First-principles data

P21/c monoclinic phase of HfO2 with Be dopants at 9.38% of cation sites and charge-neutralizing O vacancies at 4.69% of sites, σ = 0, single SQS configuration, Hf29Be3O61 by r2SCAN+rVV10 → mean Born dynamical charge of Be 2.01 e, mean Born dynamical charge of Hf 5.03 e, mean Born dynamical charge of O -2.49 e